compound	system	theory	remark	isotropic ³¹P hyperfine coupling constant [MHz]	dipolar ³¹P hyperfine coupling T (A∥ = A_iso + 2T) [MHz]
zinc blende GaP	point defect Cr_{Ga}, charge -2, spin 5/2, about Td symmetry, nucleus: P with 3 Ga at 2.31 Å and 1 Cr at 2.40 Å, 2.4 Å from the atom with the most spin, mean of 4 alike	DD-PBE0 on HSE06 geometries	the isotropic part lacks core polarization	-34.4	-0.72